Calculated properties

diamond cubic Si [Fd-3m], In on Si's site next to Sn on Si's site, charge 0, spin 1/2, about C3v symmetry, nucleus: Si with 4 Si at 2.34 to 2.36 Å, 6.14 Å from the atom with the most spin, mean of 3 alike by HSE06 hybrid DFT → ∫(ρ↑ − ρ↓) dV over the atom's Voronoi cell 0.027 electrons, local s-channel spin population (PAW-sphere projection) 0.001 electrons, net p-electron spin within the atom's projector augmented-wave sphere 0.011 electrons, d contribution to the site's PAW-sphere spin magnetisation 0.001 electrons